Relaxed structures from a DFT study of CoCp(CO)2 adsorbed on bare Cu(100)

They can include metastable forms and reference structures, such as a clean host or a free molecule. Learned potentials proposed many of the starting structures, and made any amorphous part.

A slab (C7CoCu64H5O2), relaxed in r2SCAN+rVV10 with the first 32 atoms held:
79
Lattice="10.07 0 0 0 10.07 0 0 0 26" pbc="T T F"
Cu 1.259 1.259 5
Cu 3.776 1.259 5
Cu 6.294 1.259 5
Cu 8.811 1.259 5
Cu 1.259 3.776 5
Cu 3.776 3.776 5
Cu 6.294 3.776 5
Cu 8.811 3.776 5
Cu 1.259 6.294 5
Cu 3.776 6.294 5
Cu 6.294 6.294 5
Cu 8.811 6.294 5
Cu 1.259 8.811 5
Cu 3.776 8.811 5
Cu 6.294 8.811 5
Cu 8.811 8.811 5
Cu 0 0 6.78
Cu 2.518 0 6.78
Cu 5.035 0 6.78
Cu 7.553 0 6.78
Cu 0 2.518 6.78
Cu 2.518 2.518 6.78
Cu 5.035 2.518 6.78
Cu 7.553 2.518 6.78
Cu 0 5.035 6.78
Cu 2.518 5.035 6.78
Cu 5.035 5.035 6.78
Cu 7.553 5.035 6.78
Cu 0 7.553 6.78
Cu 2.518 7.553 6.78
Cu 5.035 7.553 6.78
Cu 7.553 7.553 6.78
Cu 1.26 1.258 8.556
Cu 3.795 1.257 8.581
Cu 6.295 1.268 8.598
Cu 8.794 1.257 8.581
Cu 1.26 3.786 8.559
Cu 3.79 3.76 8.582
Cu 6.294 3.752 8.584
Cu 8.8 3.762 8.581
Cu 1.259 6.3 8.568
Cu 3.765 6.293 8.557
Cu 6.294 6.282 8.557
Cu 8.823 6.293 8.557
Cu 1.259 8.809 8.561
Cu 3.788 8.829 8.585
Cu 6.294 8.834 8.582
Cu 8.8 8.83 8.585
Cu 0.01 0.004 10.295
Cu 2.509 0.003 10.296
Cu 0.029 2.518 10.289
Cu 2.493 2.518 10.29
Cu 0.009 5.044 10.292
Cu 2.51 5.044 10.293
Cu 5.027 5.047 10.289
Cu 7.56 5.047 10.29
Cu 5.035 7.531 10.268
Cu 7.553 7.53 10.266
Cu 2.521 7.558 10.3
Cu 10.067 7.558 10.299
Cu 5.038 0.006 10.382
Cu 7.547 0.009 10.386
Cu 4.987 2.51 10.413
Cu 7.607 2.515 10.407
C 5.003 2.915 12.332
C 7.585 2.95 12.316
Co 6.311 1.621 12.407
H 4.936 8.999 12.546
H 7.642 8.962 12.468
O 4.387 3.619 13.036
O 8.182 3.672 13.019
C 5.6 9.712 13.022
C 7.025 9.698 12.974
C 7.499 0.653 13.841
C 5.207 0.674 13.919
H 8.536 0.904 14.003
H 4.19 0.948 14.154
C 6.378 1.294 14.438
H 6.41 2.118 15.133

A slab (C7CoCu64H5O2), relaxed in r2SCAN+rVV10 with the first 32 atoms held:
79
Lattice="10.07 0 0 0 10.07 0 0 0 26" pbc="T T F"
Cu 1.259 1.259 5
Cu 3.776 1.259 5
Cu 6.294 1.259 5
Cu 8.811 1.259 5
Cu 1.259 3.776 5
Cu 3.776 3.776 5
Cu 6.294 3.776 5
Cu 8.811 3.776 5
Cu 1.259 6.294 5
Cu 3.776 6.294 5
Cu 6.294 6.294 5
Cu 8.811 6.294 5
Cu 1.259 8.811 5
Cu 3.776 8.811 5
Cu 6.294 8.811 5
Cu 8.811 8.811 5
Cu 0 0 6.78
Cu 2.518 0 6.78
Cu 5.035 0 6.78
Cu 7.553 0 6.78
Cu 0 2.518 6.78
Cu 2.518 2.518 6.78
Cu 5.035 2.518 6.78
Cu 7.553 2.518 6.78
Cu 0 5.035 6.78
Cu 2.518 5.035 6.78
Cu 5.035 5.035 6.78
Cu 7.553 5.035 6.78
Cu 0 7.553 6.78
Cu 2.518 7.553 6.78
Cu 5.035 7.553 6.78
Cu 7.553 7.553 6.78
Cu 1.265 1.251 8.566
Cu 3.777 1.258 8.566
Cu 6.285 1.264 8.555
Cu 8.811 1.252 8.557
Cu 1.248 3.787 8.575
Cu 3.783 3.771 8.566
Cu 6.309 3.8 8.587
Cu 8.813 3.798 8.581
Cu 1.237 6.292 8.581
Cu 3.784 6.294 8.558
Cu 6.311 6.302 8.588
Cu 8.812 6.293 8.566
Cu 1.237 8.796 8.587
Cu 3.773 8.82 8.557
Cu 6.313 8.793 8.598
Cu 8.804 8.793 8.589
Cu 0.014 0.022 10.308
Cu 5.029 0.007 10.304
Cu 7.525 0.033 10.288
Cu 2.516 2.519 10.294
Cu 5.039 2.511 10.3
Cu 7.556 2.515 10.284
Cu 10.066 2.494 10.272
Cu 2.538 5.04 10.274
Cu 5.01 5.019 10.309
Cu 2.524 7.549 10.285
Cu 5.006 7.581 10.29
Cu 2.524 10.066 10.3
Cu 0.014 5.019 10.382
Cu 7.566 5.036 10.392
Cu 0.004 7.535 10.394
Cu 7.537 7.572 10.47
C 7.019 6.141 12.001
C 9.012 8.077 12.027
Co 8.82 6.283 12.364
H 0.835 4.139 12.46
O 5.982 6.045 12.579
O 9.112 9.113 12.603
C 0.183 4.801 13.017
H 8.402 3.581 13.276
H 1.452 6.615 13.316
C 8.951 4.484 13.497
C 0.531 6.087 13.519
C 8.5 5.573 14.301
C 9.514 6.559 14.314
H 7.537 5.644 14.782
H 9.464 7.516 14.809

A slab (C7CoCu64H5O2), relaxed in r2SCAN+rVV10 with the first 32 atoms held:
79
Lattice="10.07 0 0 0 10.07 0 0 0 26" pbc="T T F"
Cu 1.259 1.259 5
Cu 3.776 1.259 5
Cu 6.294 1.259 5
Cu 8.811 1.259 5
Cu 1.259 3.776 5
Cu 3.776 3.776 5
Cu 6.294 3.776 5
Cu 8.811 3.776 5
Cu 1.259 6.294 5
Cu 3.776 6.294 5
Cu 6.294 6.294 5
Cu 8.811 6.294 5
Cu 1.259 8.811 5
Cu 3.776 8.811 5
Cu 6.294 8.811 5
Cu 8.811 8.811 5
Cu 0 0 6.78
Cu 2.518 0 6.78
Cu 5.035 0 6.78
Cu 7.553 0 6.78
Cu 0 2.518 6.78
Cu 2.518 2.518 6.78
Cu 5.035 2.518 6.78
Cu 7.553 2.518 6.78
Cu 0 5.035 6.78
Cu 2.518 5.035 6.78
Cu 5.035 5.035 6.78
Cu 7.553 5.035 6.78
Cu 0 7.553 6.78
Cu 2.518 7.553 6.78
Cu 5.035 7.553 6.78
Cu 7.553 7.553 6.78
Cu 1.269 1.258 8.548
Cu 6.287 1.259 8.547
Cu 8.815 1.259 8.539
Cu 3.771 1.259 8.557
Cu 1.242 3.78 8.564
Cu 3.785 3.772 8.556
Cu 6.306 3.802 8.594
Cu 8.811 3.809 8.596
Cu 1.219 6.293 8.59
Cu 3.792 6.294 8.572
Cu 6.307 6.294 8.629
Cu 8.818 6.294 8.608
Cu 1.241 8.807 8.565
Cu 3.784 8.816 8.556
Cu 6.306 8.787 8.594
Cu 8.811 8.778 8.596
Cu 0.001 0.037 10.281
Cu 5.035 0.033 10.293
Cu 7.557 0.032 10.277
Cu 0.001 2.477 10.28
Cu 2.515 2.521 10.287
Cu 5.036 2.486 10.293
Cu 7.557 2.487 10.277
Cu 2.516 5.023 10.258
Cu 2.515 7.564 10.258
Cu 2.515 10.067 10.287
Cu 0.046 4.958 10.429
Cu 4.973 4.961 10.368
Cu 7.568 5.009 10.422
Cu 0.043 7.625 10.43
Cu 4.971 7.628 10.367
Cu 7.567 7.582 10.42
Co 6.092 6.296 11.971
C 8.996 5.123 12.411
C 8.112 6.285 12.371
C 8.997 7.445 12.414
C 0.27 5.565 12.49
C 0.271 7.002 12.492
C 5.249 4.907 12.605
C 5.286 7.709 12.602
H 8.661 4.127 12.673
H 8.664 8.441 12.678
H 1.115 4.954 12.783
H 1.117 7.612 12.784
H 7.266 6.283 13.169
O 4.724 4.102 13.257
O 4.788 8.533 13.251

A slab (C7CoCu64H5O2), relaxed in r2SCAN+rVV10 with the first 32 atoms held:
79
Lattice="10.07 0 0 0 10.07 0 0 0 26" pbc="T T F"
Cu 1.259 1.259 5
Cu 3.776 1.259 5
Cu 6.294 1.259 5
Cu 8.811 1.259 5
Cu 1.259 3.776 5
Cu 3.776 3.776 5
Cu 6.294 3.776 5
Cu 8.811 3.776 5
Cu 1.259 6.294 5
Cu 3.776 6.294 5
Cu 6.294 6.294 5
Cu 8.811 6.294 5
Cu 1.259 8.811 5
Cu 3.776 8.811 5
Cu 6.294 8.811 5
Cu 8.811 8.811 5
Cu 0 0 6.78
Cu 2.518 0 6.78
Cu 5.035 0 6.78
Cu 7.553 0 6.78
Cu 0 2.518 6.78
Cu 2.518 2.518 6.78
Cu 5.035 2.518 6.78
Cu 7.553 2.518 6.78
Cu 0 5.035 6.78
Cu 2.518 5.035 6.78
Cu 5.035 5.035 6.78
Cu 7.553 5.035 6.78
Cu 0 7.553 6.78
Cu 2.518 7.553 6.78
Cu 5.035 7.553 6.78
Cu 7.553 7.553 6.78
Cu 3.769 8.811 8.548
Cu 6.297 8.811 8.539
Cu 8.822 8.811 8.549
Cu 1.267 1.254 8.555
Cu 3.788 1.283 8.594
Cu 6.293 1.291 8.595
Cu 8.794 1.262 8.564
Cu 1.274 3.777 8.572
Cu 3.789 3.776 8.629
Cu 6.3 3.776 8.608
Cu 8.771 3.776 8.591
Cu 1.267 6.299 8.555
Cu 3.788 6.269 8.594
Cu 6.294 6.26 8.596
Cu 8.794 6.289 8.565
Cu 1.254 8.812 8.557
Cu 10.068 0.003 10.287
Cu 10.067 2.506 10.257
Cu 10.068 5.047 10.258
Cu 10.068 7.549 10.287
Cu 2.518 7.586 10.293
Cu 5.04 7.583 10.277
Cu 7.553 7.589 10.281
Cu 2.518 10.038 10.293
Cu 5.039 10.038 10.277
Cu 7.553 10.029 10.28
Cu 2.453 2.443 10.366
Cu 7.597 2.439 10.428
Cu 5.048 2.489 10.422
Cu 2.454 5.111 10.367
Cu 5.05 5.062 10.421
Cu 7.596 5.107 10.432
Co 3.572 3.776 11.97
C 6.477 2.601 12.411
C 5.591 3.761 12.37
C 6.475 4.923 12.414
C 7.821 3.045 12.491
C 7.819 4.481 12.492
C 2.721 2.391 12.605
C 2.771 5.193 12.6
H 6.144 1.604 12.671
H 6.139 5.917 12.679
H 8.666 2.435 12.784
H 8.664 5.093 12.786
H 4.745 3.758 13.169
O 2.278 6.019 13.25
O 2.189 1.591 13.257

A slab (C7CoCu64H5O2), relaxed in rev-vdW-DF2 with the first 32 atoms held:
79
Lattice="10.204 0 0 0 10.204 0 0 0 26.3458" pbc="T T F"
Cu 1.276 1.276 5.066
Cu 3.826 1.276 5.066
Cu 6.378 1.276 5.066
Cu 8.928 1.276 5.066
Cu 1.276 3.826 5.066
Cu 3.826 3.826 5.066
Cu 6.378 3.826 5.066
Cu 8.928 3.826 5.066
Cu 1.276 6.378 5.066
Cu 3.826 6.378 5.066
Cu 6.378 6.378 5.066
Cu 8.928 6.378 5.066
Cu 1.276 8.928 5.066
Cu 3.826 8.928 5.066
Cu 6.378 8.928 5.066
Cu 8.928 8.928 5.066
Cu 0 0 6.87
Cu 2.551 0 6.87
Cu 5.102 0 6.87
Cu 7.653 0 6.87
Cu 0 2.551 6.87
Cu 2.551 2.551 6.87
Cu 5.102 2.551 6.87
Cu 7.653 2.551 6.87
Cu 0 5.102 6.87
Cu 2.551 5.102 6.87
Cu 5.102 5.102 6.87
Cu 7.653 5.102 6.87
Cu 0 7.653 6.87
Cu 2.551 7.653 6.87
Cu 5.102 7.653 6.87
Cu 7.653 7.653 6.87
Cu 1.286 1.275 8.659
Cu 3.82 1.276 8.664
Cu 6.373 1.276 8.655
Cu 8.932 1.275 8.651
Cu 1.257 3.829 8.675
Cu 3.837 3.822 8.665
Cu 6.39 3.851 8.702
Cu 8.931 3.857 8.705
Cu 1.236 6.377 8.698
Cu 3.847 6.378 8.683
Cu 6.39 6.378 8.74
Cu 8.934 6.377 8.723
Cu 1.257 8.924 8.676
Cu 3.836 8.934 8.665
Cu 6.39 8.906 8.701
Cu 8.931 8.897 8.706
Cu 0.002 0.034 10.416
Cu 5.102 0.037 10.42
Cu 7.658 0.029 10.413
Cu 0.002 2.512 10.415
Cu 5.102 2.517 10.421
Cu 7.658 2.522 10.412
Cu 2.55 2.554 10.422
Cu 2.551 5.09 10.385
Cu 2.551 7.664 10.385
Cu 2.55 10.201 10.422
Cu 5.038 5.022 10.504
Cu 7.669 5.069 10.542
Cu 5.037 7.738 10.501
Cu 7.67 7.688 10.54
Cu 0.045 5.032 10.557
Cu 0.045 7.717 10.56
Co 6.199 6.384 12.093
C 9.094 5.21 12.619
C 0.245 5.633 12.64
C 8.23 6.381 12.597
C 0.261 7.078 12.641
C 9.121 7.534 12.618
C 5.375 4.974 12.747
C 5.36 7.787 12.745
H 8.751 4.205 12.864
H 1.096 5.009 12.915
H 1.128 7.681 12.913
H 8.802 8.546 12.865
O 4.877 4.171 13.435
H 7.361 6.393 13.361
O 4.85 8.582 13.432

A slab (C7CoCu64H5O2), relaxed in vdW-DF2 with the first 32 atoms held:
79
Lattice="10.6168 0 0 0 10.6168 0 0 0 27.4118" pbc="T T F"
Cu 1.327 1.327 5.271
Cu 3.981 1.327 5.271
Cu 6.636 1.327 5.271
Cu 9.289 1.327 5.271
Cu 1.327 3.981 5.271
Cu 3.981 3.981 5.271
Cu 6.636 3.981 5.271
Cu 9.289 3.981 5.271
Cu 1.327 6.636 5.271
Cu 3.981 6.636 5.271
Cu 6.636 6.636 5.271
Cu 9.289 6.636 5.271
Cu 1.327 9.289 5.271
Cu 3.981 9.289 5.271
Cu 6.636 9.289 5.271
Cu 9.289 9.289 5.271
Cu 0 0 7.148
Cu 2.655 0 7.148
Cu 5.308 0 7.148
Cu 7.963 0 7.148
Cu 0 2.655 7.148
Cu 2.655 2.655 7.148
Cu 5.308 2.655 7.148
Cu 7.963 2.655 7.148
Cu 0 5.308 7.148
Cu 2.655 5.308 7.148
Cu 5.308 5.308 7.148
Cu 7.963 5.308 7.148
Cu 0 7.963 7.148
Cu 2.655 7.963 7.148
Cu 5.308 7.963 7.148
Cu 7.963 7.963 7.148
Cu 1.332 1.326 9.009
Cu 3.971 1.327 9.005
Cu 6.636 1.327 9.01
Cu 9.294 1.327 9.003
Cu 1.298 3.993 9.037
Cu 3.996 3.978 9.018
Cu 6.638 3.982 9.027
Cu 4.003 6.635 9.025
Cu 1.298 9.277 9.039
Cu 3.995 9.293 9.018
Cu 6.637 9.29 9.027
Cu 9.306 4.011 9.058
Cu 1.277 6.637 9.059
Cu 6.646 6.636 9.052
Cu 9.3 6.636 9.104
Cu 9.306 9.261 9.057
Cu 0.003 0.031 10.84
Cu 2.652 0.004 10.834
Cu 5.298 0.035 10.825
Cu 7.973 0.03 10.831
Cu 0.004 2.62 10.837
Cu 5.3 2.619 10.827
Cu 7.972 2.627 10.832
Cu 2.652 2.65 10.832
Cu 2.675 5.295 10.779
Cu 2.675 7.977 10.784
Cu 5.27 5.248 10.905
Cu 7.943 5.256 10.887
Cu 5.264 8.021 10.901
Cu 7.947 8.018 10.884
Cu 0.016 5.256 11.009
Cu 0.015 8.014 11.015
Co 6.568 6.644 12.542
C 0.247 5.909 13.213
C 0.196 7.372 13.232
H 1.164 5.335 13.267
H 1.07 8.008 13.304
C 5.78 5.253 13.351
C 5.96 8.114 13.362
C 9.594 5.435 13.617
C 9.515 7.743 13.657
H 9.332 4.401 13.79
C 8.748 6.558 13.873
H 9.182 8.75 13.858
O 5.288 4.457 14.046
O 5.589 8.981 14.046
H 7.846 6.514 14.466
